{"formula": "LaInTe2", "sg": "R3m", "case": "+1% uniaxial strain along [11-20]", "xc": "SCAN0", "calculated electronic band gap [eV]": 1.77}
{"formula": "CaLaPd", "sg": "I4mm", "xc": "rMS-RPBEl", "calculated electronic band gap [eV]": 0.00}
{"formula": "ordered CdCl1.5Br0.5", "sg": "Pmm2", "xc": "MGGAC", "calculated electronic band gap [eV]": 3.82}
{"formula": "CaCo2O6", "sg": "P-31m", "case": "uniaxial ε_[11-20] = +2.25%, ε⊥ = 0", "xc": "DFT-HSE06", "remark": "doubtful: the cells may be in different spin or electronic states, so their differences needn't come from the stated change", "calculated electronic band gap [eV]": 0.83}
{"formula": "Y2SiMoO8", "sg": "I-4", "case": "-1.2% biaxial strain in the (001) plane", "xc": "DFT-HSE06", "calculated electronic band gap [eV]": 3.75}
{"formula": "Hg2ZnSSe2", "sg": "Cm", "xc": "DFT-HSE06", "calculated electronic band gap [eV]": 0.62}
{"formula": "HfAu4Ga", "sg": "Cmmm", "xc": "DFT-HSE06", "calculated electronic band gap [eV]": 0.00}
{"formula": "HgBiOSe", "sg": "C2", "xc": "B1WC", "calculated electronic band gap [eV]": 1.69}